1. Al2GaSrAs (space group #156), Si-on-Ga substitution (SiGa), sublattice concentration 1/6: SevenNet-0 (machine-learned potential) substitution energy E_sub -0.13 eV
2. W3Nb(010) surface (space group #65), 6.7 Å thick layer: PBE (remark: doubtful: it includes the strain energy of another functional's geometry) γ_surf 3.15 J m-2